Calculated properties

[r2SCAN meta-GGA] 2H-SiC (remark: signs depend on the cell's orientation): Pockels coefficient (r13) = 0.11 pm/V
[r2SCAN meta-GGA] ordered CuGa0.5Al0.5S2 [I-42m, No. 121] (remark: signs depend on the cell's orientation): Pockels coefficient (r63) = -0.13 pm/V
[r2SCAN meta-GGA] BeS [P63mc] (remark: signs depend on the cell's orientation): Pockels coefficient (r33) = 0.29 pm/V, Pockels coefficient (r13) = -0.14 pm/V, Pockels coefficient (r51) = -0.14 pm/V
[r2SCAN meta-GGA] Cu2BeSiSe4 [I-42m] (remark: signs depend on the cell's orientation): Pockels coefficient (r41) = 0.31 pm/V, Pockels coefficient (r63) = 0.17 pm/V
[r2SCAN meta-GGA] BaSi7N10 [Pc, No. 7] (remark: signs depend on the cell's orientation): Pockels coefficient (r31) = 0.09 pm/V
[r2SCAN meta-GGA] ordered Ba0.5Sr0.5Al2O4 [Imm2, No. 44] (remark: signs depend on the cell's orientation): Pockels coefficient (r23) = -0.29 pm/V, Pockels coefficient (r33) = -0.07 pm/V
[r2SCAN meta-GGA] BaSi6N8 [Imm2] (remark: signs depend on the cell's orientation): Pockels coefficient (r13) = -0.14 pm/V, Pockels coefficient (r51) = 0.14 pm/V
[r2SCAN meta-GGA] Be2SeS [I-42d] (remark: signs depend on the cell's orientation): Pockels coefficient (r63) = -0.29 pm/V, Pockels coefficient (r41) = -0.29 pm/V
[r2SCAN meta-GGA] ordered Ga0.25Al0.75N [Pm, No. 6] (remark: signs depend on the cell's orientation): Pockels coefficient (r62) = -0.38 pm/V, Pockels coefficient (r53) = -0.37 pm/V, Pockels coefficient (r23) = 0.17 pm/V
[r2SCAN meta-GGA] ordered Sc0.125Al0.875N [Cm, No. 8] (remark: signs depend on the cell's orientation): Pockels coefficient (r62) = 0.06 pm/V, Pockels coefficient (r21) = -0.06 pm/V, Pockels coefficient (r31) = -0.03 pm/V
[r2SCAN meta-GGA] CuAu-ordered Ga0.5Al0.5N (remark: signs depend on the cell's orientation): Pockels coefficient (r51) = -0.31 pm/V, Pockels coefficient (r13) = -0.24 pm/V
[r2SCAN meta-GGA] ordered ZnSn0.5Si0.5N2 [I-4, No. 82] (remark: signs depend on the cell's orientation): Pockels coefficient (r63) = 0.07 pm/V
[r2SCAN meta-GGA] Si2ON2 [Cmc2_1, No. 36] (remark: signs depend on the cell's orientation): Pockels coefficient (r42) = -0.48 pm/V, Pockels coefficient (r33) = 0.22 pm/V
[r2SCAN meta-GGA] GaAlO3 [Pna21] (remark: signs depend on the cell's orientation): Pockels coefficient (r42) = -0.18 pm/V, Pockels coefficient (r51) = 0.06 pm/V
[r2SCAN meta-GGA] ordered BeTe0.5Se0.5 [P-4m2, No. 115] (remark: signs depend on the cell's orientation): Pockels coefficient (r51) = 0.36 pm/V, Pockels coefficient (r13) = 0.26 pm/V
[r2SCAN meta-GGA] LiSiBO4 [I-4] (remark: signs depend on the cell's orientation): Pockels coefficient (r41) = 0.03 pm/V
[r2SCAN meta-GGA] wurtzite AlN (remark: signs depend on the cell's orientation): Pockels coefficient (r13) = -0.70 pm/V, Pockels coefficient (r51) = -0.47 pm/V
[r2SCAN meta-GGA] Zn2PN3 [Cmc21] (remark: signs depend on the cell's orientation): Pockels coefficient (r33) = 0.10 pm/V
[r2SCAN meta-GGA] AlYO3 [Pmc2_1, No. 26] (remark: signs depend on the cell's orientation): Pockels coefficient (r42) = 0.32 pm/V
[r2SCAN meta-GGA] orthorhombic BeSiN2 [Pna2_1, No. 33] (remark: signs depend on the cell's orientation): Pockels coefficient (r13) = -0.30 pm/V, Pockels coefficient (r23) = -0.27 pm/V, Pockels coefficient (r51) = -0.11 pm/V, Pockels coefficient (r42) = -0.11 pm/V